Formula; Space group; System; Method; Result
Hg2Mg3S2Te3; Imm2; -; PET-MAD-S 1.6 (machine-learned potential); lowest zone-centre optic mode frequency (negative when imaginary) 19.07 cm⁻¹
Cs3RbS2; P-4m2; at 1.5 GPa; PBEsol; "lowest zone-centre optic mode frequency (negative when imaginary) 46.42 cm⁻¹; mean electronic dielectric constant ε∞ 3.717; n∞ (orientational average) 1.928; birefringence Δn (ne − no) -0.001"
PbGeTe4; I422; +1% biaxial strain in the (001) plane; MACE-MPA-0 (machine-learned potential); lowest zone-centre optic mode frequency (negative when imaginary) -101.9 cm⁻¹
BeSiP2; Pna21; -; HSE06; lowest zone-centre optic mode frequency (negative when imaginary) 137.1 cm⁻¹